DFT results

At the SCAN+rVV10 level, Ti3Ag5 (Amm2) shows an electronic density of states near the Fermi level (within about 0.4 eV) of 0.676 states/eV per atom, an electron spin polarization in an energy window around E_F of 10.78 %, a largest local magnetic moment (spin contribution) of 1.082 Bohr magnetons and a ΔH_mix from the P63/mmc end members Ti and Ag of 38.41 meV atom⁻¹.

At the r2SCAN+D4 level, BaSrCa2Au4Ag4 (C2/m) shows an electronic density of states near the Fermi level (within about 0.4 eV) of 0.335 states/eV per atom.

At the r2SCAN level, Ti4Rh3Au5 (C2/m) shows an electronic density of states near the Fermi level (within about 0.4 eV) of 0.935 states/eV per atom, an ω_max(Γ) of the simulation cell of 258.1 cm-1 and a ΔE_mix vs. Cmmm TiRh2 and Cmmm TiAu2 of 16.61 meV atom⁻¹.

At the LDA level, ordered Ta0.5Nb0.5Co2Al3 (I4/mmm) shows an electronic density of states near the Fermi level (within about 0.4 eV) of 0.515 states/eV per atom and a ΔE_mix vs. P4/mmm NbCo2Al3 and P4/mmm TaCo2Al3 of 1.433 meV atom⁻¹.